Simulation summary

r2SCAN+rVV10 predicts that a HoCuTeS(11-20) slab (P3m1, #156) (remark: 4f levels left out) has an electron affinity at the semilocal level of 3.22 eV and a semilocal IP of 4.31 eV. HSE predicts that Ag2CuPS4 (Pmn21, #31) has a calculated energy gap of 2.2 eV. HSE gives LuYO2F2 (R3m, #160) a calculated smallest valence-to-conduction band separation at the same k-point of 6.83 eV. r²SCAN gives Mg2HfIn3 (Cmmm) a modulus of rigidity of 42 GPa and a Young's modulus (Y) of 104 GPa.